Relaxed structures from a DFT study of a Si vacancy near the interface of Si3N4 on Si(001)

They can include metastable forms and reference structures, such as a clean host or a free molecule. Learned potentials proposed many of the starting structures, and made any amorphous part.

A periodic cell (H18N72Si162, charge +1, net moment 1 μB), relaxed in HSE06:
252
Lattice="11.5491 0 0 0 11.5491 0 0.5542 0.4135 28.1478" pbc="T T T"
H 7.193 2.59 0.031
Si 6.551 8.958 0.025
N 6.865 3.561 0.09
N 11.42 5.024 0.118
N 6.547 10.646 0.134
H 0.085 6.007 0.236
N 4.035 3.962 0.478
N 4.146 0.233 0.577
Si 9.703 0.473 0.791
Si 9.928 4.575 0.984
Si 9.709 8.493 0.96
Si 2.481 3.481 1.148
Si 5.622 3.832 1.247
Si 2.54 11.537 1.237
Si 2.808 7.745 1.355
Si 5.63 11.421 1.415
Si 5.199 7.86 1.554
Si 9.955 2.387 2.214
Si 2.121 5.689 2.367
Si 9.771 6.421 2.382
Si 9.623 10.229 2.48
Si 5.962 1.927 2.597
Si 5.846 5.857 2.562
Si 2.157 9.663 2.591
Si 2.257 1.825 2.707
Si 5.689 9.692 2.947
Si 8.021 2.195 3.718
Si 0.185 6.099 3.719
Si 0.19 2.188 3.785
Si 7.871 6.072 3.778
Si 0.086 9.918 3.769
Si 7.812 9.87 3.945
Si 3.918 5.855 3.955
Si 4.115 1.96 4.082
Si 3.817 9.774 4.246
Si 0.179 4.148 5.112
Si 7.92 4.101 5.123
Si 0.167 0.261 5.185
Si 7.838 0.289 5.212
Si 7.798 7.922 5.248
Si 0.167 7.982 5.166
Si 4.04 3.973 5.306
Si 3.838 7.8 5.44
Si 3.962 0.145 5.529
Si 9.825 4.075 6.513
Si 9.804 7.824 6.541
Si 9.799 0.254 6.567
Si 2.063 4.124 6.554
Si 6.013 4.054 6.563
Si 5.883 7.86 6.623
Si 5.982 0.213 6.7
Si 1.969 0.278 6.737
Si 1.883 8.035 6.814
Si 9.474 9.798 7.727
Si 9.821 2.181 7.932
Si 5.978 2.174 7.986
Si 2.057 2.255 7.968
Si 5.951 5.944 7.97
Si 9.8 5.94 7.962
Si 2.041 6.003 7.979
Si 5.889 9.778 7.971
Si 1.8 10.036 8.283
Si 11.727 2.098 9.327
Si 4.016 2.177 9.299
Si 7.915 2.153 9.313
Si 7.872 5.935 9.318
Si 11.711 5.882 9.344
Si 4 5.975 9.3
Si 7.818 9.732 9.384
Si 3.94 9.814 9.357
Si 0.379 11.497 10.304
Si 4.089 0.214 10.617
Si 7.947 0.185 10.596
Si 4.01 4.081 10.688
Si 7.891 4.053 10.725
Si 4.012 7.855 10.714
Si 11.73 4.004 10.751
Si 11.743 7.665 10.842
Si 7.875 7.786 10.755
Si 9.967 11.527 11.781
Si 6.018 0.216 11.938
Si 2.137 11.698 11.898
Si 5.927 4.075 12.05
Si 9.816 4.019 12.089
Si 2.125 4.054 12.099
Si 9.798 7.725 12.129
Si 5.922 7.818 12.112
Si 2.143 7.788 12.155
Si 9.896 1.943 13.156
Si 2.158 2.055 13.316
Si 5.925 2.113 13.317
Si 9.837 9.725 13.319
Si 2.094 9.833 13.32
Si 6.005 9.858 13.283
Si 2.16 5.887 13.625
Si 5.895 5.895 13.57
Si 9.81 5.854 13.609
Si 7.932 1.957 14.469
Si 11.754 1.987 14.57
Si 4.067 10.003 14.568
Si 7.902 9.72 14.663
Si 11.73 9.754 14.703
Si 4.047 2.152 14.769
Si 7.825 5.804 14.931
Si 11.775 5.897 14.993
Si 4.046 5.889 15.13
Si 7.878 11.697 15.912
Si 7.906 3.678 16.045
Si 4.134 8.197 15.966
Si 11.662 11.701 16.009
Si 4.032 0.256 16.126
Si 11.735 3.755 16.082
Si 7.803 7.843 16.136
Si 11.856 7.96 16.242
Si 4.015 3.765 16.562
H 9.634 9.788 17.115
Si 9.709 0.655 17.275
Si 9.822 3.121 17.28
Si 9.763 8.299 17.308
Si 2.373 8.669 17.392
Si 6.054 11.679 17.381
Si 2.005 11.77 17.396
Si 5.926 8.508 17.45
Si 6.2 3.169 17.631
Si 1.824 3.283 17.728
N 6.11 10.108 18.155
N 2.12 10.231 18.25
N 6.305 1.521 18.454
N 1.639 1.622 18.472
N 2.784 7.421 18.538
N 5.664 7.358 18.724
H 6.389 6.652 18.797
N 9.825 3.971 18.861
N 6.672 4.304 18.918
N 1.354 4.502 18.931
H 11.604 7.181 18.878
H 6.833 10.07 18.881
N 4.034 5.084 19.419
Si 4.189 6.819 19.401
N 11.151 9.872 19.434
Si 9.952 11.137 19.395
Si 1.372 7.322 19.53
Si 9.84 8.703 19.619
Si 8.246 4.049 19.661
Si 11.348 4.229 19.752
Si 1.263 10.136 19.787
Si 0.801 1.353 20.043
N 8.773 10.066 20.118
N 10.691 0.857 20.212
Si 6.433 1.68 20.217
Si 5.388 4.285 20.168
Si 2.489 4.881 20.252
H 10.071 1.633 20.409
N 1.654 8.717 20.54
N 7.838 2.616 20.613
N 5.118 2.693 20.688
N 0.521 2.911 20.655
N 1.759 6.317 20.806
N 1.613 11.524 20.798
H 4.011 10.229 20.892
N 9.313 7.757 20.99
N 8.411 5.042 21.07
H 6.142 8.661 21.058
N 4.168 7.157 21.175
N 10.963 5.053 21.259
N 6.008 0.565 21.512
Si 2.59 7.707 21.526
N 5.799 5.09 21.641
H 6.54 5.774 21.582
Si 8.369 9.216 21.599
Si 9.61 6.143 21.68
N 6.643 9.232 21.735
N 3.11 4.365 21.802
N 4.007 10.4 21.897
Si 11.26 3.477 22.038
Si 8.316 3.589 21.988
Si 4.896 1.794 22.152
Si 4.303 5.687 22.197
Si 2.667 11.474 22.227
Si 5.718 10.578 22.296
N 3.182 1.575 22.358
N 9.795 2.768 22.377
H 11.602 8.742 22.479
Si 2.515 3.106 22.829
H 11.023 11.584 22.811
N 11.315 7.957 23.049
N 2.418 8.078 23.111
N 0.832 3.049 23.216
N 8.982 9.544 23.23
N 9.291 6.416 23.416
N 8.011 3.812 23.7
N 5.446 2.032 23.816
Si 9.824 8.085 23.824
N 2.098 10.848 23.8
N 10.893 11.539 23.819
N 8.23 0.949 23.871
Si 9.117 2.416 23.902
N 4.235 5.937 23.904
Si 1.114 7.428 23.934
N 6.065 10.822 24.008
N 1.376 5.789 24.097
Si 9.234 11.085 24.184
H 4.431 7.933 24.25
Si 2.667 9.257 24.305
Si 6.593 0.882 24.446
N 3.088 3.523 24.372
H 0.617 5.273 24.53
Si 8.398 5.326 24.479
Si 2.843 5.197 24.74
N 4.297 8.835 24.697
Si 11.994 2.758 24.84
Si 0.805 11.553 24.77
N 7.049 6.296 24.896
Si 5.499 5.638 25.018
N 10.287 2.531 25.072
Si 4.471 2.791 25.067
N 1.403 8.446 25.318
Si 5.558 9.777 25.289
N 1.296 1.497 25.538
N 10.098 8.407 25.551
N 5.237 4.138 25.794
N 11.948 4.096 25.908
N 8.809 10.843 25.863
N 9.107 4.889 26.025
N 11.897 10.727 26.144
N 6.574 1.007 26.192
Si 11.661 9.052 26.25
N 3.927 1.73 26.317
Si 10.308 3.733 26.256
N 6.982 8.843 26.291
Si 6.769 7.074 26.446
Si 8.821 9.231 26.353
N 2.82 5.336 26.484
N 4.76 10.575 26.537
N 5.194 6.517 26.564
Si 2.31 1.727 26.941
Si 5.037 0.633 27.002
H 4.023 10.044 26.978
Si 7.996 11.943 27.036
Si 4.443 5.062 27.068
Si 1.423 4.58 27.16
H 10.261 3.267 27.646
Si 8.58 5.1 27.691
N 7.779 6.595 27.708
Si 11.993 11.089 27.819
N 9.019 1.34 27.91
N 2.068 3.193 27.947
N 11.593 9.269 28.022
N 2.027 11.9 28.005
H 8.378 7.33 28.071
H 2.97 8.342 28.077
N 8.835 9.008 28.064

A periodic cell (H18N72Si162), relaxed in HSE06:
252
Lattice="11.5491 0 0 0 11.5491 0 0.5542 0.4135 28.1478" pbc="T T T"
H 7.198 2.564 0.04
Si 6.558 8.944 0.044
N 6.868 3.533 0.097
N 11.415 5.008 0.124
N 6.545 10.632 0.133
H 0.097 5.981 0.275
N 4.046 3.967 0.494
N 4.153 0.219 0.584
Si 9.708 0.451 0.813
Si 9.929 4.55 1.001
Si 9.718 8.475 0.973
Si 2.49 3.475 1.167
Si 2.545 11.525 1.249
Si 5.637 3.819 1.267
Si 2.82 7.738 1.374
Si 5.639 11.411 1.425
Si 5.213 7.848 1.582
Si 9.959 2.355 2.241
Si 2.129 5.681 2.384
Si 9.781 6.398 2.39
Si 9.639 10.205 2.503
Si 5.956 1.906 2.626
Si 5.9 5.844 2.573
Si 2.164 9.653 2.611
Si 2.26 1.809 2.722
Si 5.717 9.689 2.965
Si 8.02 2.183 3.742
Si 0.183 6.082 3.741
Si 0.198 2.138 3.821
Si 7.911 6.122 3.836
Si 0.101 9.895 3.807
Si 3.963 5.777 3.931
Si 7.833 9.873 3.982
Si 4.1 1.875 4.127
Si 3.835 9.731 4.256
Si 0.178 4.117 5.117
Si 7.923 4.117 5.119
Si 7.856 0.297 5.244
Si 0.184 7.956 5.207
Si 0.149 0.217 5.261
Si 4.048 3.905 5.311
Si 3.971 7.709 5.367
Si 7.95 7.974 5.353
Si 3.91 11.606 5.614
Si 9.816 4.165 6.508
Si 9.767 0.279 6.629
Si 2.063 3.956 6.553
Si 6.02 4.037 6.566
Si 5.97 7.851 6.621
Si 5.976 0.188 6.705
Si 2.031 7.806 6.68
Si 9.928 8.07 6.753
Si 1.898 11.585 6.885
Si 9.764 2.27 7.893
Si 2.092 5.841 7.941
Si 1.993 2.096 8.003
Si 5.949 2.155 7.987
Si 5.995 5.934 7.966
Si 9.849 6.039 7.955
Si 5.995 9.76 7.983
Si 9.964 10.099 8.23
Si 1.93 9.531 8.287
Si 3.975 2.129 9.293
Si 7.878 2.187 9.318
Si 11.615 2.157 9.324
Si 0.216 5.918 9.314
Si 4.036 5.931 9.285
Si 7.916 5.984 9.315
Si 4.042 9.716 9.341
Si 7.9 9.808 9.376
Si 11.428 11.546 10.262
Si 0.451 7.922 10.509
Si 7.793 0.235 10.628
Si 3.945 11.698 10.577
Si 3.998 4.045 10.676
Si 7.875 4.098 10.712
Si 11.711 4.058 10.74
Si 4.11 7.802 10.724
Si 7.951 7.86 10.727
Si 1.898 11.616 11.73
Si 5.859 0.233 11.934
Si 9.977 7.877 11.937
Si 9.746 11.677 11.903
Si 5.912 4.087 12.04
Si 2.104 4.036 12.077
Si 9.798 4.095 12.075
Si 2.193 7.78 12.1
Si 6.006 7.82 12.11
Si 2.065 1.991 13.221
Si 9.806 2.065 13.223
Si 5.856 2.13 13.312
Si 2.05 9.831 13.257
Si 9.809 9.77 13.296
Si 5.974 9.87 13.268
Si 9.872 5.989 13.501
Si 2.159 5.884 13.584
Si 5.912 5.909 13.558
Si 7.851 2.01 14.498
Si 4.019 10.022 14.528
Si 11.714 2.008 14.56
Si 7.878 9.733 14.643
Si 3.956 2.147 14.719
Si 11.707 9.773 14.676
Si 7.869 5.866 14.87
Si 11.779 5.923 14.959
Si 4.039 5.907 15.096
Si 4.096 8.217 15.936
Si 7.867 11.715 15.898
Si 7.896 3.744 16.041
Si 11.648 11.716 15.993
Si 4.009 0.268 16.1
Si 11.725 3.78 16.067
Si 7.779 7.871 16.121
Si 11.836 7.979 16.22
Si 3.979 3.77 16.52
H 9.626 9.806 17.119
Si 9.697 0.669 17.264
Si 9.809 3.139 17.266
Si 9.744 8.314 17.294
Si 5.893 8.527 17.424
Si 2.349 8.677 17.38
Si 6.037 11.698 17.358
Si 1.991 11.781 17.382
Si 6.183 3.204 17.615
Si 1.809 3.301 17.716
N 6.075 10.126 18.137
N 2.106 10.242 18.241
N 6.288 1.544 18.436
N 1.628 1.635 18.462
N 2.763 7.43 18.531
N 5.636 7.374 18.7
H 6.364 6.669 18.765
N 9.813 3.982 18.857
N 6.654 4.32 18.922
N 1.341 4.513 18.93
H 11.585 7.193 18.881
H 6.8 10.082 18.86
N 4.02 5.092 19.419
Si 4.171 6.827 19.39
N 11.143 9.877 19.429
Si 9.943 11.143 19.384
Si 1.357 7.332 19.529
Si 9.832 8.707 19.61
Si 8.233 4.058 19.656
Si 11.336 4.234 19.749
Si 1.255 10.145 19.779
Si 0.796 1.36 20.032
N 8.768 10.069 20.116
N 10.686 0.861 20.201
Si 6.421 1.69 20.202
Si 5.374 4.295 20.17
Si 2.476 4.889 20.251
H 10.067 1.638 20.398
N 1.644 8.728 20.539
N 7.83 2.621 20.604
N 5.11 2.7 20.689
N 0.515 2.915 20.65
N 1.747 6.327 20.804
N 1.609 11.532 20.793
H 4.01 10.24 20.887
N 9.31 7.759 20.986
H 6.143 8.673 21.047
N 8.403 5.043 21.071
N 4.157 7.164 21.169
N 10.955 5.053 21.26
N 6.004 0.57 21.502
Si 2.581 7.715 21.522
N 5.787 5.098 21.644
H 6.532 5.777 21.585
Si 8.368 9.219 21.597
Si 9.603 6.144 21.681
N 6.642 9.236 21.732
N 3.099 4.374 21.802
N 4.004 10.405 21.893
Si 11.257 3.476 22.037
Si 8.314 3.585 21.982
Si 4.897 1.796 22.153
Si 4.293 5.696 22.199
Si 2.663 11.479 22.224
Si 5.717 10.583 22.293
N 3.181 1.579 22.357
N 9.792 2.761 22.37
H 11.6 8.734 22.478
Si 2.514 3.109 22.83
H 11.025 11.572 22.816
N 11.313 7.95 23.05
N 2.416 8.077 23.109
N 0.831 3.049 23.215
N 8.982 9.541 23.229
N 9.286 6.414 23.417
N 8.012 3.806 23.695
N 5.447 2.028 23.818
Si 9.823 8.081 23.827
N 2.096 10.847 23.797
N 10.894 11.531 23.824
N 8.231 0.943 23.873
Si 9.119 2.411 23.898
N 4.232 5.936 23.909
Si 1.114 7.426 23.937
N 6.065 10.82 24.006
N 1.375 5.787 24.109
H 4.431 7.93 24.248
Si 9.234 11.078 24.189
Si 2.667 9.257 24.304
N 3.088 3.521 24.373
Si 6.595 0.878 24.452
Si 8.397 5.318 24.483
H 0.618 5.276 24.551
N 4.299 8.833 24.691
Si 12 2.755 24.842
Si 2.843 5.194 24.751
Si 0.806 11.549 24.777
N 7.048 6.286 24.899
Si 5.496 5.634 25.024
N 10.293 2.528 25.063
Si 4.47 2.786 25.073
N 1.404 8.447 25.317
Si 5.561 9.771 25.29
N 1.302 1.492 25.541
N 10.1 8.402 25.552
N 5.234 4.134 25.799
N 11.953 4.087 25.917
N 8.806 10.831 25.864
N 9.106 4.873 26.026
N 6.578 1 26.196
N 11.899 10.723 26.15
N 3.932 1.723 26.321
Si 10.311 3.721 26.259
N 6.984 8.832 26.294
Si 11.663 9.048 26.256
Si 8.821 9.22 26.362
N 2.822 5.329 26.494
Si 6.773 7.065 26.452
N 4.758 10.571 26.532
N 5.195 6.512 26.568
Si 5.043 0.625 27.011
Si 2.315 1.717 26.951
H 4.037 10.033 26.988
Si 8 11.93 27.044
Si 4.447 5.058 27.082
Si 1.427 4.568 27.175
H 10.256 3.239 27.64
Si 8.582 5.076 27.701
N 7.787 6.577 27.706
Si 11.996 11.08 27.829
N 9.03 1.314 27.918
N 2.08 3.183 27.956
N 11.596 9.259 28.024
N 2.034 11.888 28.009
H 8.38 7.309 28.082
H 2.99 8.33 28.092
N 8.841 8.995 28.071

A periodic cell (H18N72Si162, charge -1, net moment 1 μB), relaxed in HSE06:
252
Lattice="11.5491 0 0 0 11.5491 0 0.5542 0.4135 28.1478" pbc="T T T"
H 7.185 2.562 0.064
N 6.849 3.53 0.114
N 11.398 5.004 0.112
Si 6.542 8.941 0.059
N 6.524 10.63 0.139
H 0.102 5.966 0.298
N 4.023 3.94 0.479
N 4.129 0.212 0.576
Si 9.689 0.446 0.818
Si 9.916 4.547 0.999
Si 9.703 8.469 0.977
Si 2.472 3.466 1.169
Si 5.6 3.804 1.276
Si 2.524 11.517 1.253
Si 2.793 7.733 1.378
Si 5.606 11.404 1.434
Si 5.183 7.843 1.586
Si 9.933 2.358 2.235
Si 2.117 5.669 2.386
Si 9.765 6.392 2.388
Si 9.617 10.2 2.502
Si 5.907 1.896 2.647
Si 5.835 5.826 2.572
Si 2.138 9.649 2.618
Si 2.241 1.801 2.725
Si 5.66 9.685 2.976
Si 7.986 2.162 3.73
Si 0.183 6.083 3.731
Si 0.175 2.151 3.8
Si 7.857 6.055 3.777
Si 0.078 9.894 3.817
Si 3.916 5.814 3.977
Si 7.791 9.854 3.955
Si 4.052 1.851 4.175
Si 3.787 9.733 4.292
Si 0.172 4.12 5.109
Si 7.916 4.083 5.12
Si 0.138 0.247 5.236
Si 7.816 0.281 5.222
Si 0.2 7.942 5.207
Si 7.823 7.89 5.24
Si 4.029 3.914 5.314
Si 3.815 7.752 5.484
Si 3.812 11.582 5.696
Si 9.821 4.074 6.515
Si 9.794 7.875 6.527
Si 9.745 0.209 6.567
Si 2.054 4.038 6.554
Si 6.011 4.029 6.563
Si 5.904 7.845 6.605
Si 5.943 0.171 6.696
Si 1.907 8.026 6.905
Si 1.77 11.611 6.98
Si 9.816 2.166 7.908
Si 2.057 5.935 7.932
Si 9.833 5.971 7.924
Si 9.943 9.804 7.879
Si 5.972 2.143 7.979
Si 2.01 2.172 7.968
Si 5.978 5.933 7.957
Si 6.062 9.748 7.981
Si 0.649 9.895 8.738
Si 3.994 2.156 9.272
Si 7.917 2.157 9.302
Si 4.013 5.947 9.268
Si 0.192 5.956 9.325
Si 7.911 5.955 9.296
Si 4.12 9.74 9.304
Si 8.021 9.745 9.309
Si 11.69 2.197 9.355
Si 0.279 11.658 10.426
Si 0.332 7.983 10.509
Si 4.045 0.172 10.551
Si 7.948 0.18 10.572
Si 4.015 4.066 10.665
Si 7.901 4.073 10.7
Si 11.722 4.101 10.74
Si 4.077 7.834 10.682
Si 7.95 7.833 10.711
Si 2.124 0.201 11.892
Si 5.993 0.212 11.88
Si 9.912 11.638 11.852
Si 5.936 4.084 12.024
Si 9.944 7.835 11.975
Si 2.129 4.087 12.077
Si 9.818 4.078 12.081
Si 2.152 7.846 12.052
Si 5.989 7.826 12.074
Si 9.873 2.028 13.195
Si 6.011 9.869 13.249
Si 2.175 2.093 13.309
Si 5.925 2.116 13.283
Si 9.848 9.762 13.291
Si 2.108 9.86 13.281
Si 5.929 5.914 13.538
Si 9.868 5.965 13.522
Si 2.17 5.951 13.559
Si 7.915 2.002 14.478
Si 4.074 10.022 14.54
Si 11.765 2.022 14.565
Si 7.911 9.739 14.634
Si 11.745 9.782 14.674
Si 4.057 2.18 14.753
Si 7.873 5.86 14.876
Si 11.799 5.932 14.954
Si 4.057 5.93 15.077
Si 4.139 8.222 15.949
Si 7.886 11.718 15.893
Si 7.915 3.735 16.034
Si 11.676 11.724 15.992
Si 4.04 0.276 16.104
Si 11.745 3.792 16.071
Si 7.803 7.873 16.118
Si 11.864 7.986 16.218
Si 4.023 3.797 16.534
H 9.642 9.808 17.128
Si 9.719 0.673 17.258
Si 9.828 3.147 17.265
Si 9.768 8.316 17.29
Si 5.927 8.53 17.439
Si 2.376 8.682 17.377
Si 6.06 11.702 17.361
Si 2.016 11.787 17.382
Si 6.203 3.212 17.617
Si 1.831 3.305 17.714
N 6.111 10.133 18.148
N 2.13 10.247 18.245
N 6.306 1.549 18.441
N 1.649 1.639 18.466
N 2.79 7.436 18.535
N 5.665 7.385 18.726
H 6.394 6.682 18.798
N 9.828 3.986 18.861
N 6.673 4.326 18.927
N 1.357 4.513 18.934
H 11.608 7.195 18.871
H 6.848 10.094 18.859
N 4.037 5.101 19.426
Si 4.193 6.836 19.399
N 11.158 9.878 19.429
Si 9.959 11.144 19.375
Si 1.377 7.337 19.522
Si 9.847 8.706 19.607
Si 8.248 4.06 19.659
Si 11.351 4.238 19.751
Si 1.27 10.147 19.776
Si 0.807 1.362 20.029
N 8.783 10.07 20.111
N 10.698 0.861 20.2
Si 6.43 1.693 20.203
Si 5.391 4.299 20.171
Si 2.49 4.895 20.25
H 10.078 1.64 20.383
N 1.658 8.73 20.537
N 7.838 2.623 20.607
N 5.119 2.706 20.691
N 0.52 2.916 20.651
N 1.756 6.331 20.801
N 1.618 11.533 20.792
H 4.011 10.244 20.887
N 9.318 7.76 20.985
H 6.159 8.695 21.017
N 8.412 5.045 21.074
N 4.165 7.165 21.18
N 10.963 5.054 21.264
N 6.006 0.572 21.502
Si 2.587 7.716 21.524
H 6.536 5.783 21.597
Si 8.377 9.221 21.591
N 5.795 5.099 21.651
Si 9.611 6.146 21.685
N 6.649 9.241 21.721
N 3.102 4.373 21.802
N 4.007 10.405 21.893
Si 11.258 3.475 22.036
Si 8.317 3.588 21.984
Si 4.899 1.798 22.151
Si 4.296 5.694 22.202
Si 2.665 11.478 22.225
Si 5.721 10.583 22.291
N 3.183 1.579 22.353
N 9.793 2.763 22.373
H 11.592 8.734 22.484
Si 2.512 3.108 22.827
H 11.014 11.573 22.815
N 11.306 7.947 23.051
N 2.409 8.078 23.11
N 0.829 3.044 23.214
N 8.979 9.539 23.228
N 9.282 6.411 23.421
N 8.007 3.804 23.694
N 5.442 2.024 23.818
Si 9.816 8.079 23.831
N 2.092 10.846 23.797
N 10.886 11.528 23.823
N 8.225 0.942 23.873
Si 9.114 2.409 23.899
N 4.226 5.933 23.91
Si 1.109 7.424 23.938
N 6.063 10.815 24.005
N 1.369 5.785 24.106
H 4.423 7.926 24.243
Si 9.226 11.075 24.194
Si 2.661 9.255 24.308
N 3.085 3.518 24.37
Si 6.589 0.874 24.454
Si 8.389 5.315 24.487
H 0.614 5.274 24.555
Si 2.836 5.191 24.749
N 4.293 8.829 24.688
Si 11.992 2.753 24.841
Si 0.798 11.547 24.777
N 7.039 6.284 24.899
Si 5.489 5.629 25.026
N 10.286 2.524 25.064
Si 4.463 2.78 25.073
N 1.394 8.446 25.316
Si 5.556 9.765 25.291
N 1.293 1.49 25.537
N 10.087 8.401 25.553
N 5.228 4.128 25.796
N 11.942 4.088 25.91
N 8.791 10.826 25.864
N 9.089 4.862 26.031
N 11.887 10.721 26.148
N 6.564 0.995 26.196
N 3.919 1.717 26.316
Si 10.3 3.717 26.263
N 6.97 8.828 26.291
Si 11.651 9.047 26.259
Si 8.805 9.216 26.366
N 2.812 5.322 26.489
Si 6.761 7.062 26.455
N 4.742 10.568 26.522
N 5.185 6.504 26.568
Si 5.026 0.619 27.011
Si 2.303 1.712 26.953
H 4.036 10.022 26.994
Si 4.435 5.047 27.081
Si 7.982 11.925 27.051
Si 1.415 4.563 27.173
H 10.256 3.23 27.642
Si 8.565 5.068 27.71
N 7.774 6.572 27.705
Si 11.978 11.079 27.831
N 9.017 1.312 27.913
N 2.062 3.175 27.95
N 11.578 9.257 28.021
N 2.018 11.882 28.005
H 8.364 7.302 28.092
H 2.966 8.328 28.095
N 8.823 8.993 28.071
